* Ba₁₁Ta₆S₂₆ [P1]: r2SCAN+rVV10 electron effective mass along a direction 6° from [100] 0.45 mₑ, effective mass of electrons at an angle of 6° to the crystallographic b axis 0.54 mₑ, electron effective mass along a direction 2° from the reciprocal axis c* 1.2 mₑ
* Cs₂ZrSe₃ [Cmcm]: r2SCAN+rVV10 electron effective mass m_e* along the c direction 0.27 mₑ, m_e* along a 3.2 mₑ, effective electron mass in the b direction 8.2 mₑ
* Nb₂Ru₂SbAs [Pm]: DFT (r2SCAN) conduction-band effective mass along the [101] axis 0.29 mₑ, conduction-band effective mass along the [101̄] axis 0.34 mₑ, effective electron mass in the b direction 0.34 mₑ
* Y3CuGeS7 [P63]: DFT (r2SCAN) electron eff. mass (ab plane) 1.2 mₑ, electron effective mass m_e* along the c direction 0.47 mₑ
* Na₂AgICl₆ [P1]: r2SCAN+rVV10 conduction-band effective mass at 4° from [011] 0.33 mₑ, conduction-band effective mass at 11° from [011̄] 3.0 mₑ, electron mass in a direction 6° away from the perpendicular to the b–c plane 30 mₑ
* CsRbSeS [P3m1]: r2SCAN+rVV10 electron eff. mass (ab plane) 1.2 mₑ, electron effective mass m_e* along the c direction 0.19 mₑ
* Ca₂CoNbO₆ [P2₁/c]: r2SCAN+U electron effective mass along a direction 11° from [100] 0.76 mₑ, effective electron mass in the b direction 0.77 mₑ, electron effective mass along a direction 11° from the reciprocal axis c* 0.86 mₑ
* LaVSe₃ [Pnma]: DFT (r2SCAN) electron effective mass m_e* along the c direction 0.95 mₑ, m_e* along a 1.4 mₑ, effective electron mass in the b direction 2.1 mₑ
* AuAsP₂O₈ [C2/m]: DFT (r2SCAN) effective electron mass in the b direction 0.52 mₑ, conduction-band effective mass along the [101] axis 0.71 mₑ, conduction-band effective mass at 4° from [101̄] 4.1 mₑ
* calcium zirconium oxide [R3̄c]: DFT (r2SCAN) electron eff. mass (ab plane) 0.83 mₑ, electron effective mass m_e* along the c direction 0.96 mₑ
* Rb6ZnBr8 [R-3]: r2SCAN+rVV10 electron eff. mass (ab plane) 0.65 mₑ, electron effective mass m_e* along the c direction 0.53 mₑ
* Cd₅(PO₄)₃Cl [P6₃/m]: DFT (r2SCAN) electron eff. mass (ab plane) 0.36 mₑ, electron effective mass m_e* along the c direction 0.37 mₑ